Relaxed structures from a DFT study of these cases:
- an N vacancy with added 2 F near the interface of Si3N4 on the polar faces of GaN
- an N vacancy near the interface of Si3N4 on the polar faces of GaN

They can include metastable forms and reference structures, such as a clean host or a free molecule. Learned potentials proposed many of the starting structures, and made any amorphous part.

A periodic cell (F2Ga75H21N145Si50, net moment 1 μB), relaxed in r2SCAN:
293
Lattice="11.4786 0 0 -0.4415 11.4701 0 -0.2932 -0.2245 23.9293" pbc="T T T"
H 7.402 10.443 0.058
N 0.06 6.623 0.548
N 10.067 1.256 0.662
N 9.204 4.434 0.713
N 0.772 3.51 0.77
N 6.215 5.037 0.802
N 2.179 8.876 0.842
N 10.552 9.682 0.826
N 4.307 11.1 0.809
N 1.714 0.488 0.857
N 6.999 2.006 0.858
N 3.99 2.732 0.95
N 3.09 5.786 0.852
N 8.343 7.405 0.943
N 5.279 8.098 0.906
N 7.431 10.437 1.064
Ga 8.737 2.521 1.345
Ga 0.373 1.663 1.413
Ga 2.612 4.079 1.404
Ga 10.982 4.872 1.428
Ga 4.786 6.278 1.417
Ga 1.812 7.038 1.363
Ga 10.173 7.872 1.358
Ga 0.866 10.224 1.394
Ga 9.233 10.989 1.448
Ga 6.539 0.304 1.478
Ga 3.405 0.927 1.491
Ga 5.795 3.248 1.54
Ga 7.912 5.621 1.508
Ga 3.932 9.348 1.517
Ga 7.013 8.645 1.56
N 10.994 4.834 3.342
N 1.714 7.1 3.349
N 10.136 7.863 3.324
N 6.545 0.217 3.435
N 3.49 0.965 3.437
N 0.368 1.75 3.379
N 8.797 2.532 3.353
N 2.581 4.009 3.373
N 7.909 5.581 3.42
N 4.835 6.329 3.391
N 3.925 9.378 3.432
N 0.836 10.144 3.372
N 9.233 10.941 3.394
N 5.69 3.297 3.461
N 7.016 8.63 3.472
Ga 1.7 0.464 4.017
Ga 10.101 1.257 4.04
Ga 7.029 2.007 4.026
Ga 3.913 2.758 4.04
Ga 0.83 3.518 4.011
Ga 9.234 4.29 4.021
Ga 3.041 5.809 3.974
Ga -0.029 6.61 4.019
Ga 8.377 7.369 4.037
Ga 2.136 8.873 4.029
Ga 10.561 9.655 4.011
Ga 7.458 10.437 4.047
Ga 6.133 5.072 4.064
Ga 5.245 8.096 4.068
Ga 4.357 11.171 4.08
N 3.035 5.81 5.944
N 1.7 0.466 5.984
N 10.106 1.236 5.996
N 7.017 1.994 5.981
N 3.911 2.757 5.991
N 0.825 3.52 5.965
N 9.232 4.291 5.966
N 6.132 5.053 5.995
N -0.052 6.589 5.966
N 8.36 7.363 5.975
N 5.238 8.105 6.001
N 2.141 8.883 5.977
N 10.549 9.655 5.964
N 7.46 10.423 5.992
N 4.352 11.169 6.02
Ga 6.566 0.214 6.629
Ga 3.458 0.978 6.637
Ga 0.395 1.742 6.644
Ga 8.776 2.506 6.614
Ga 5.681 3.259 6.609
Ga 2.589 4.035 6.613
Ga 10.999 4.798 6.606
Ga 7.902 5.572 6.585
Ga 4.79 6.313 6.612
Ga 1.726 7.091 6.595
Ga 10.121 7.885 6.617
Ga 7.013 8.632 6.596
Ga 3.904 9.378 6.621
Ga 0.825 10.159 6.641
Ga 9.228 10.917 6.629
N 7.888 5.575 8.516
N 1.724 7.091 8.536
N 7.002 8.63 8.534
N 6.551 0.196 8.582
N 3.453 0.974 8.59
N 0.399 1.733 8.614
N 8.765 2.503 8.561
N 5.671 3.244 8.556
N 2.584 4.024 8.568
N 11.004 4.795 8.554
N 4.792 6.295 8.555
N 10.118 7.909 8.563
N 3.899 9.361 8.558
N 0.827 10.155 8.608
N 9.222 10.911 8.586
Ga 9.213 4.309 9.134
Ga -0.045 6.605 9.146
Ga 8.343 7.361 9.133
Ga 5.239 8.087 9.148
Ga 10.094 1.23 9.205
Ga 6.994 1.983 9.197
Ga 3.904 2.757 9.228
Ga 6.135 5.024 9.162
Ga 3.018 5.805 9.205
Ga 2.142 8.859 9.225
Ga 7.45 10.399 9.198
Ga 4.321 11.144 9.186
Ga 1.717 0.449 9.297
Ga 0.842 3.519 9.254
Ga 10.555 9.684 9.296
N 8.347 7.38 11.044
N 10.065 1.24 11.141
N 9.2 4.344 11.052
N 6.145 4.984 11.109
N 3.007 5.8 11.146
N -0.058 6.634 11.062
N 5.246 8.045 11.08
N 4.274 11.09 11.119
N 6.988 1.955 11.159
N 3.899 2.758 11.18
N 0.83 3.526 11.248
N 2.15 8.826 11.176
N 7.43 10.39 11.159
N 1.725 0.431 11.281
N 10.559 9.744 11.324
Ga 6.476 0.148 11.717
Ga 8.769 2.565 11.68
Ga 10.96 4.866 11.652
Ga 7.871 5.624 11.715
Ga 4.799 6.248 11.702
Ga 10.093 7.899 11.735
Ga 6.997 8.587 11.707
Ga 5.672 3.218 11.781
Ga 1.676 7.047 11.814
Ga 3.932 9.278 11.756
Ga 3.499 0.966 11.869
Ga 0.35 1.71 11.857
Ga 2.606 4.052 11.926
Ga 9.124 10.997 11.872
Ga 0.937 10.098 12.004
H 0.193 1.513 13.391
N 6.085 -0.042 13.542
H 3.817 1.138 13.456
N 8.901 2.95 13.527
N 10.779 5.188 13.58
N 8.071 5.772 13.632
N 5.016 6.087 13.593
N 9.99 7.811 13.629
N 6.975 8.277 13.594
N 1.395 7.109 13.733
N 4.06 8.655 13.739
N 2.959 4.265 13.795
N 8.999 -0.029 13.909
N 5.58 3.123 13.862
N 1.612 9.797 13.925
H -0.025 4.526 13.995
H 6.553 3.36 14.088
Si 9.131 4.561 14.071
Si 8.391 7.413 14.144
H 4.26 9.593 14.121
Si 5.49 7.593 14.189
Si 4.564 4.636 14.349
Si -0.226 6.822 14.254
H 0.464 2.66 14.407
H 9.314 10.953 14.447
Si 2.388 8.308 14.471
Si 5.566 1.3 14.552
Si 6.941 11.144 14.615
Si 8.805 1.696 14.666
N 0.562 3.386 15.122
Si 0.931 10.578 15.207
N 7.236 1.348 15.263
Si 2.18 3.893 15.258
N 1.541 0.787 15.467
N 10.694 10.6 15.555
N 9.193 4.298 15.736
N 10.106 1.816 15.801
N 3.367 2.728 15.847
N 8.447 7.843 15.85
N 4.633 0.433 15.893
N 5.666 7.624 15.9
N 6.566 10.147 15.929
N -0.392 6.768 15.998
Si 10.616 3.43 16.129
N 4.714 4.821 16.081
Si -0.11 0.768 16.155
N 2.786 8.015 16.165
Si 3.016 1.167 16.277
H 9.055 5.094 16.346
N 1.957 5.237 16.39
Si 7.008 8.556 16.44
Si 9.796 7.563 16.87
Si 4.354 7.909 16.904
N 1.278 10.016 16.862
Si 5.233 10.839 16.908
Si 4.546 3.33 16.969
H 6.396 2.012 17.055
Si 0.498 5.731 17.133
Si 3.449 5.378 17.194
Si -0.392 10.172 17.202
N 4.211 9.557 17.534
N 11.079 4.194 17.564
Si 2.478 9.146 17.593
N 5.684 2.338 17.715
N -0.2 0.293 17.848
H 6.781 6.047 17.807
N 2.602 1.347 17.94
N 10.303 8.893 17.885
N 9.379 6.421 18.06
N 4.04 6.681 18.107
N 6.78 0.079 18.167
H 8.617 2.228 18.243
N 3.514 3.992 18.196
N 7.001 8.713 18.152
H 2.051 0.598 18.328
N 0.585 6.713 18.583
N 9.483 2.207 18.772
Si 7.896 6.007 18.762
Si 9.996 3.863 18.94
Si 7.289 10.307 18.86
Si 2.737 2.723 18.96
Si 10.189 0.691 19.146
Si 5.894 1.255 19.157
N 8.336 4.444 19.282
N 2.064 8.837 19.336
Si 10.538 6.474 19.354
N 8.899 10.628 19.35
Si 10.067 9.288 19.581
Si 6.442 8.092 19.733
Si 4.252 6.236 19.83
Si 1.58 7.243 19.933
N 4.933 -0.058 19.998
N 1.359 3.016 20
N 10.886 4.908 20.023
N 3.855 2.313 20.172
N 5.426 4.891 20.16
N 7.477 6.85 20.232
N 6.468 2.456 20.339
N 2.527 5.82 20.278
N 9.88 7.757 20.287
N 4.838 7.886 20.298
N 6.577 9.724 20.323
Si 7.163 4.032 20.416
N 2.093 0.338 20.524
Si 1.081 4.63 20.594
N -0.093 9.899 20.562
Si 1.648 10.062 20.577
N 10.805 0.987 20.696
Si 0.87 1.506 20.686
Si 3.727 0.755 20.849
Si 4.992 3.347 20.77
Si 4.715 9.717 20.811
H -0.486 10.745 20.999
Si 8.681 7.353 21.456
H 0.113 8.168 21.515
N 0.685 7.322 21.554
N 3.06 9.901 21.684
Si 7.176 10.026 21.945
N 7.442 4.362 22.13
N 8.24 0.193 22.244
H 7.43 0.811 22.341
N 0.662 4.723 22.295
N 8.153 8.697 22.324
F 0.841 1.883 22.419
N 9.56 6.027 22.367
N 5.45 10.068 22.421
N 4.039 0.932 22.532
N 9.969 2.939 22.549
N 4.93 3.561 22.467
H 5.586 6.165 22.589
Si 9.742 1.04 22.66
F 2.562 3.186 22.657
Si -0.173 6.205 22.657
Si 8.974 4.388 22.853
Si 0.102 3.31 23.026
Si 5.967 4.79 22.976
Si 4.009 10.796 22.989
Si 3.892 2.474 23.194
H 1.949 8.657 23.75
H 10.172 9.495 23.736
H 5.022 7.945 23.817
H 7.994 7.332 23.859

A periodic cell (F2Ga75H21N145Si50, net moment 1 μB), relaxed in r2SCAN:
293
Lattice="11.4786 0 0 -0.4415 11.4701 0 -0.2932 -0.2245 23.9293" pbc="T T T"
H 7.388 10.477 0.059
N 0.06 6.611 0.527
N 10.072 1.254 0.673
N 9.2 4.415 0.716
N 1.719 0.475 0.841
N 4.067 2.699 0.85
N 0.794 3.5 0.75
N 6.177 5.015 0.763
N 3.096 5.783 0.828
N 2.177 8.866 0.835
N 10.547 9.676 0.831
N 4.307 11.1 0.779
N 8.338 7.384 0.936
N 5.281 8.102 0.904
N 7.432 10.433 1.063
Ga 2.664 4.05 1.333
Ga 0.391 1.651 1.411
Ga 10.994 4.869 1.422
Ga 4.778 6.289 1.42
Ga 1.812 7.025 1.355
Ga 10.169 7.861 1.356
Ga 0.866 10.216 1.396
Ga 3.41 0.93 1.469
Ga 8.827 2.535 1.462
Ga 7.89 5.599 1.492
Ga 3.925 9.348 1.515
Ga 9.232 10.987 1.467
Ga 6.516 0.23 1.572
N 7.059 2.004 1.606
Ga 7.02 8.636 1.562
Ga 5.756 3.315 1.67
N 2.592 3.995 3.323
N 11.015 4.844 3.332
N 1.722 7.092 3.337
N 10.141 7.856 3.32
N 3.506 0.963 3.421
N 0.402 1.737 3.374
N 8.927 2.559 3.444
N 7.908 5.566 3.409
N 4.837 6.342 3.386
N 3.915 9.37 3.426
N 0.842 10.136 3.37
N 9.239 10.938 3.408
N 6.528 0.116 3.512
N 7.028 8.61 3.471
N 5.637 3.354 3.559
Ga 7.058 1.995 3.849
Ga 1.722 0.455 4.016
Ga 0.844 3.515 3.991
Ga 3.047 5.793 3.957
Ga -0.015 6.61 4.016
Ga 8.383 7.353 4.033
Ga 2.138 8.861 4.028
Ga 10.567 9.648 4.014
Ga 10.152 1.243 4.082
Ga 3.891 2.753 4.071
Ga 9.265 4.316 4.056
Ga 6.133 5.103 4.105
Ga 5.247 8.104 4.068
Ga 7.473 10.406 4.083
Ga 4.34 11.152 4.112
N 7.028 1.99 5.918
N 3.039 5.804 5.932
N 1.708 0.46 5.984
N 10.126 1.224 6.025
N 3.902 2.75 6.012
N 0.833 3.519 5.953
N 9.242 4.307 5.991
N 6.141 5.069 6.024
N -0.045 6.588 5.963
N 8.366 7.361 5.973
N 5.241 8.107 6.001
N 2.146 8.877 5.976
N 10.558 9.648 5.965
N 7.476 10.41 6.018
N 4.343 11.165 6.044
Ga 6.577 0.23 6.6
Ga 8.767 2.5 6.586
Ga 5.701 3.244 6.575
Ga 2.591 4.035 6.619
Ga 11.011 4.797 6.612
Ga 7.911 5.578 6.604
Ga 4.789 6.316 6.618
Ga 1.732 7.086 6.591
Ga 10.127 7.881 6.617
Ga 7.017 8.626 6.604
Ga 3.907 9.375 6.629
Ga 0.832 10.155 6.642
Ga 9.241 10.909 6.644
Ga 3.457 0.974 6.653
Ga 0.409 1.742 6.651
N 8.767 2.503 8.547
N 5.676 3.243 8.54
N 7.893 5.579 8.53
N 1.726 7.092 8.533
N 7.004 8.626 8.54
N 6.555 0.198 8.569
N 3.453 0.974 8.601
N 0.407 1.735 8.62
N 2.585 4.027 8.572
N 11.011 4.795 8.558
N 4.79 6.297 8.559
N 10.122 7.908 8.564
N 3.9 9.358 8.564
N 0.831 10.156 8.611
N 9.228 10.908 8.597
Ga 9.217 4.304 9.129
Ga -0.043 6.605 9.146
Ga 8.347 7.363 9.139
Ga 10.095 1.234 9.197
Ga 6.998 1.983 9.184
Ga 3.912 2.76 9.217
Ga 6.135 5.02 9.152
Ga 3.018 5.808 9.204
Ga 5.241 8.087 9.152
Ga 2.144 8.859 9.226
Ga 7.45 10.402 9.19
Ga 4.329 11.145 9.178
Ga 1.719 0.449 9.304
Ga 0.845 3.519 9.258
Ga 10.559 9.682 9.299
N 9.2 4.345 11.05
N 8.348 7.384 11.049
N 10.065 1.244 11.136
N 6.144 4.987 11.102
N 3.005 5.805 11.144
N -0.06 6.637 11.063
N 5.247 8.051 11.082
N 4.275 11.094 11.114
N 6.989 1.958 11.153
N 3.9 2.763 11.174
N 0.828 3.529 11.249
N 2.149 8.828 11.177
N 7.431 10.393 11.154
N 1.726 0.434 11.291
N 10.56 9.746 11.327
Ga 6.48 0.151 11.707
Ga 8.769 2.566 11.677
Ga 10.957 4.869 11.651
Ga 7.87 5.626 11.709
Ga 4.799 6.253 11.693
Ga 10.093 7.902 11.738
Ga 6.998 8.592 11.706
Ga 5.675 3.223 11.771
Ga 1.674 7.049 11.813
Ga 3.932 9.283 11.751
Ga 3.505 0.972 11.855
Ga 0.346 1.714 11.857
Ga 2.603 4.056 11.915
Ga 9.123 11.001 11.865
Ga 0.935 10.1 12.004
H 0.177 1.523 13.39
N 6.082 -0.049 13.531
H 3.855 1.155 13.453
N 8.902 2.952 13.525
N 10.773 5.191 13.579
N 8.065 5.775 13.629
N 5.01 6.096 13.585
N 9.985 7.815 13.633
N 6.972 8.284 13.594
N 1.388 7.108 13.733
N 4.052 8.663 13.736
N 5.573 3.133 13.849
N 2.947 4.274 13.783
N 8.993 -0.022 13.908
N 1.594 9.796 13.924
H -0.033 4.527 13.994
H 6.544 3.37 14.084
Si 9.125 4.564 14.068
Si 8.386 7.415 14.143
H 4.251 9.601 14.118
Si 5.485 7.601 14.182
Si 4.554 4.642 14.33
Si -0.233 6.823 14.254
H 0.442 2.658 14.406
H 9.303 10.956 14.448
Si 5.546 1.298 14.524
Si 2.379 8.312 14.462
Si 6.933 11.151 14.609
Si 8.793 1.7 14.665
N 0.547 3.382 15.123
N 7.219 1.355 15.248
Si 2.166 3.896 15.242
Si 0.901 10.572 15.203
N 1.517 0.782 15.444
N 10.668 10.601 15.571
N 9.182 4.302 15.735
N 10.086 1.816 15.817
N 3.357 2.729 15.821
N 4.622 0.433 15.876
N 5.662 7.634 15.894
N 8.44 7.843 15.852
N 6.563 10.159 15.929
N -0.406 6.765 16
Si 10.601 3.43 16.131
N 4.703 4.828 16.061
Si -0.126 0.77 16.166
Si 3.002 1.163 16.235
N 2.776 8.019 16.154
H 9.041 5.097 16.344
N 1.94 5.235 16.38
Si 7.005 8.567 16.436
Si 4.54 3.334 16.937
Si 9.784 7.558 16.877
Si 4.346 7.921 16.888
N 1.257 10.012 16.856
Si 5.227 10.85 16.903
H 6.395 2.017 17.045
Si 0.481 5.725 17.129
Si 3.439 5.385 17.17
Si -0.408 10.171 17.213
N 4.201 9.565 17.52
N 11.061 4.186 17.572
Si 2.468 9.148 17.576
N 5.675 2.347 17.694
H 6.775 6.039 17.807
N -0.205 0.295 17.867
N 2.563 1.341 17.885
N 10.287 8.891 17.897
N 9.367 6.411 18.067
N 4.028 6.688 18.084
N 7.008 8.732 18.148
N 6.763 0.097 18.173
N 3.507 3.994 18.168
H 2.001 0.601 18.274
H 8.628 2.198 18.293
N 0.569 6.705 18.577
N 9.488 2.199 18.835
Si 7.885 5.995 18.769
Si 2.718 2.712 18.89
Si 7.286 10.331 18.863
Si 9.987 3.86 18.961
Si 10.213 0.692 19.195
Si 5.834 1.274 19.151
N 8.323 4.438 19.314
N 2.046 8.828 19.313
Si 10.528 6.467 19.359
N 8.902 10.64 19.377
Si 10.052 9.282 19.594
Si 6.449 8.103 19.721
Si 4.242 6.265 19.799
Si 1.567 7.239 19.914
N 4.914 -0.09 19.98
N 1.384 3.022 19.97
N 10.893 4.903 20.034
N 3.873 2.26 20.055
N 5.41 4.921 20.122
N 7.463 6.847 20.232
N 2.527 5.827 20.251
N 9.867 7.747 20.294
N 4.837 7.9 20.268
N 6.584 9.73 20.323
N 2.075 0.31 20.439
N 6.395 2.478 20.352
Si 7.116 4.031 20.424
Si 1.101 4.633 20.571
N -0.107 9.881 20.581
Si 1.633 10.037 20.556
Si 0.913 1.516 20.681
Si 4.893 3.397 20.699
Si 3.692 0.731 20.787
N 10.847 1 20.759
Si 4.708 9.707 20.79
H -0.48 10.73 21.026
N 0.674 7.303 21.539
Si 8.667 7.337 21.458
H 0.106 8.153 21.513
N 3.034 9.846 21.662
Si 7.173 10.016 21.95
N 8.289 0.173 22.239
H 7.499 0.82 22.192
N 7.357 4.334 22.158
N 0.736 4.707 22.289
N 8.134 8.675 22.332
F 1.128 2.074 22.379
N 4.583 3.702 22.365
N 9.548 5.985 22.354
N 5.429 10.073 22.401
N 3.853 0.869 22.473
N 9.983 2.936 22.542
Si -0.167 6.179 22.642
H 5.509 6.19 22.566
Si 9.787 1.04 22.676
Si 8.93 4.368 22.859
Si 5.832 4.799 22.93
Si 0.117 3.317 23.013
Si 3.955 10.756 22.951
F 6.019 1.814 23.224
Si 4.452 2.243 23.216
H 1.944 8.647 23.742
H 10.167 9.491 23.74
H 5.024 7.953 23.815
H 7.986 7.323 23.854

A periodic cell (F2Ga75H21N145Si50, charge +3), relaxed in r2SCAN:
293
Lattice="11.4786 0 0 -0.4415 11.4701 0 -0.2932 -0.2245 23.9293" pbc="T T T"
H 7.308 10.336 0.023
N 10.182 1.215 0.409
N 0.08 6.619 0.529
N 9.23 4.418 0.687
N 1.762 0.462 0.801
N 0.805 3.516 0.758
N 6.207 5.005 0.763
N 3.12 5.779 0.831
N 2.214 8.859 0.817
N 10.593 9.654 0.775
N 4.341 11.101 0.78
N 4.112 2.693 0.863
N 8.363 7.379 0.929
N 5.311 8.094 0.896
N 7.453 10.415 1.016
N 7.13 1.99 1.343
Ga 8.917 2.533 1.336
Ga 2.699 4.048 1.348
Ga 9.269 10.962 1.341
Ga 0.448 1.647 1.363
Ga 11.018 4.895 1.429
Ga 4.806 6.287 1.423
Ga 1.836 7.029 1.354
Ga 10.191 7.859 1.357
Ga 0.903 10.202 1.376
Ga 6.547 0.204 1.543
Ga 3.441 0.922 1.47
Ga 7.914 5.598 1.489
Ga 3.955 9.338 1.508
Ga 7.044 8.619 1.569
Ga 5.808 3.307 1.659
N 0.402 1.733 3.32
N 8.89 2.521 3.331
N 2.624 3.987 3.319
N 11.025 4.832 3.327
N 1.742 7.085 3.328
N 10.158 7.853 3.308
N 0.863 10.134 3.342
N 9.261 10.941 3.306
N 3.519 0.958 3.411
N 7.926 5.56 3.397
N 4.858 6.323 3.381
N 3.946 9.371 3.416
N 6.565 0.176 3.469
N 5.708 3.304 3.533
N 7.044 8.614 3.467
Ga 1.731 0.449 4.003
Ga 10.159 1.221 4.031
Ga 7.077 1.987 4.005
Ga 0.864 3.506 3.979
Ga 9.27 4.296 4.021
Ga 3.064 5.791 3.967
Ga 0 6.609 4.017
Ga 8.403 7.351 4.033
Ga 2.159 8.86 4.02
Ga 10.583 9.651 3.982
Ga 7.505 10.413 4.046
Ga 3.922 2.741 4.063
Ga 6.158 5.088 4.098
Ga 5.265 8.094 4.069
Ga 4.364 11.155 4.096
N 0.848 3.511 5.933
N 3.051 5.8 5.93
N 10.564 9.651 5.934
N 1.72 0.459 5.963
N 10.132 1.223 5.974
N 7.048 1.986 5.96
N 3.925 2.748 5.997
N 9.251 4.283 5.954
N 6.152 5.055 6.011
N -0.034 6.584 5.955
N 8.378 7.351 5.965
N 5.254 8.1 5.995
N 2.157 8.876 5.963
N 7.489 10.413 5.981
N 4.367 11.164 6.023
Ga 6.59 0.207 6.619
Ga 3.471 0.97 6.642
Ga 0.418 1.737 6.634
Ga 8.801 2.495 6.607
Ga 5.705 3.249 6.603
Ga 2.603 4.029 6.613
Ga 11.021 4.79 6.595
Ga 7.925 5.567 6.593
Ga 4.802 6.311 6.617
Ga 1.743 7.085 6.59
Ga 10.138 7.882 6.606
Ga 7.031 8.623 6.591
Ga 3.918 9.37 6.622
Ga 0.84 10.153 6.628
Ga 9.252 10.909 6.627
N 11.014 4.791 8.543
N 7.903 5.571 8.519
N 1.733 7.09 8.531
N 7.011 8.627 8.527
N 6.565 0.194 8.572
N 3.462 0.973 8.591
N 0.41 1.731 8.604
N 8.78 2.498 8.552
N 5.685 3.239 8.552
N 2.592 4.023 8.567
N 4.798 6.293 8.557
N 10.128 7.908 8.552
N 3.906 9.358 8.556
N 0.836 10.155 8.597
N 9.235 10.911 8.579
Ga 9.226 4.302 9.132
Ga -0.039 6.603 9.136
Ga 8.353 7.362 9.126
Ga 5.248 8.086 9.144
Ga 10.106 1.228 9.202
Ga 7.01 1.979 9.192
Ga 3.915 2.757 9.217
Ga 0.848 3.516 9.246
Ga 6.144 5.022 9.153
Ga 3.024 5.805 9.2
Ga 2.147 8.86 9.22
Ga 7.462 10.396 9.188
Ga 4.334 11.142 9.172
Ga 1.724 0.447 9.291
Ga 10.564 9.681 9.285
N 8.347 7.384 11.041
N 10.072 1.243 11.142
N 9.201 4.34 11.054
N 6.146 4.988 11.106
N -0.061 6.636 11.058
N 5.245 8.048 11.081
N 4.279 11.093 11.111
N 6.995 1.956 11.162
N 3.904 2.763 11.184
N 0.83 3.529 11.247
N 3.007 5.803 11.152
N 2.144 8.832 11.179
N 7.437 10.39 11.153
N 1.731 0.436 11.288
N 10.559 9.745 11.32
Ga 10.958 4.869 11.647
Ga 6.486 0.146 11.699
Ga 8.776 2.562 11.69
Ga 7.875 5.626 11.695
Ga 4.803 6.251 11.688
Ga 10.091 7.903 11.724
Ga 6.997 8.591 11.699
Ga 3.929 9.282 11.738
Ga 3.51 0.967 11.84
Ga 5.683 3.225 11.768
Ga 1.67 7.052 11.803
Ga 0.351 1.714 11.861
Ga 2.602 4.052 11.899
Ga 9.128 11 11.861
Ga 0.924 10.105 11.995
H 0.197 1.526 13.399
N 6.079 -0.062 13.525
H 3.897 1.165 13.463
N 8.905 2.949 13.546
N 10.76 5.197 13.58
N 8.052 5.782 13.624
N 4.997 6.09 13.598
N 9.97 7.812 13.627
N 6.953 8.286 13.595
N 1.382 7.107 13.736
N 4.029 8.666 13.74
N 2.945 4.278 13.811
N 8.99 -0.017 13.928
N 5.563 3.134 13.866
H -0.054 4.528 13.994
N 1.537 9.796 13.956
H 6.537 3.357 14.103
Si 9.115 4.567 14.072
Si 8.368 7.424 14.144
H 4.238 9.606 14.114
Si 5.466 7.613 14.186
Si -0.249 6.822 14.257
H 0.411 2.658 14.425
Si 4.572 4.633 14.36
Si 5.518 1.286 14.499
Si 2.358 8.326 14.466
H 9.29 10.958 14.472
Si 6.926 11.148 14.609
Si 8.78 1.699 14.689
N 0.51 3.391 15.137
N 7.191 1.349 15.244
Si 0.851 10.577 15.242
Si 2.118 3.917 15.27
N 1.473 0.788 15.492
N 9.161 4.325 15.742
N 10.625 10.623 15.661
N 3.3 2.743 15.84
N 4.596 0.441 15.875
N 10.044 1.824 15.891
N 5.648 7.629 15.9
N 8.429 7.854 15.852
N 6.54 10.157 15.927
N -0.421 6.776 16.007
N 4.686 4.819 16.092
Si -0.16 0.788 16.247
Si 2.974 1.159 16.249
Si 10.565 3.445 16.151
N 2.763 8.031 16.163
H 9.01 5.119 16.349
N 1.915 5.255 16.392
Si 6.991 8.566 16.434
Si 9.767 7.569 16.882
Si 4.335 7.916 16.895
N 1.24 10.023 16.893
Si 5.214 10.857 16.894
H 6.351 2.016 17.041
Si 4.5 3.331 16.964
Si 0.451 5.737 17.142
Si 3.411 5.386 17.193
Si -0.415 10.181 17.281
N 4.186 9.57 17.52
N 11.037 4.183 17.598
Si 2.453 9.15 17.595
N 5.623 2.318 17.7
H 6.757 6.05 17.817
N 2.553 1.337 17.91
N 10.267 8.893 17.928
N -0.21 0.304 17.985
N 9.354 6.42 18.073
N 4.005 6.692 18.094
N 7.004 8.729 18.148
N 6.77 0.095 18.17
N 3.448 3.984 18.182
H 1.951 0.608 18.265
H 8.658 2.158 18.498
N 0.554 6.715 18.587
Si 7.873 5.998 18.77
Si 2.644 2.708 18.92
Si 7.277 10.32 18.859
N 9.521 2.187 19.038
Si 9.985 3.868 19.004
Si 5.844 1.254 19.145
Si 10.197 0.647 19.322
N 8.303 4.428 19.302
N 2.045 8.827 19.327
Si 10.513 6.48 19.362
N 8.885 10.62 19.447
Si 10.044 9.264 19.618
Si 6.432 8.099 19.721
Si 4.225 6.272 19.808
Si 1.557 7.236 19.924
N 4.883 -0.055 19.969
N 1.26 2.981 19.99
N 3.754 2.317 20.138
N 5.392 4.928 20.118
N 10.872 4.93 20.058
N 7.452 6.851 20.242
N 6.344 2.488 20.332
N 2.507 5.812 20.25
N 9.859 7.741 20.311
N 4.82 7.906 20.274
N 6.551 9.737 20.307
Si 7.084 4.04 20.409
N 2.036 0.305 20.479
Si 1.069 4.635 20.578
N -0.103 9.856 20.595
Si 1.636 10.027 20.574
Si 4.85 3.415 20.701
Si 3.662 0.758 20.797
Si 0.899 1.5 20.806
Si 4.7 9.721 20.788
N 10.81 0.907 21.037
H -0.485 10.636 21.133
N 0.68 7.322 21.547
Si 8.652 7.363 21.462
H 0.115 8.174 21.512
N 3.042 9.855 21.667
Si 7.17 10.056 21.909
N 8.268 0.254 22.129
N 7.358 4.332 22.143
H 7.44 0.845 22.242
N 0.744 4.742 22.299
N 8.147 8.734 22.309
F 1.136 2.093 22.448
N 4.588 3.719 22.377
N 9.544 6.025 22.367
N 5.441 10.117 22.389
N 3.84 0.876 22.484
Si 9.689 1.215 22.477
N 9.995 3.008 22.482
Si -0.162 6.214 22.65
H 5.53 6.2 22.576
Si 8.927 4.427 22.834
Si 5.843 4.805 22.931
Si 0.126 3.377 23.036
Si 3.963 10.77 22.952
F 6.023 1.803 23.173
Si 4.447 2.255 23.21
H 1.983 8.631 23.724
H 10.228 9.417 23.683
H 8.004 7.309 23.848
H 5.052 7.935 23.806
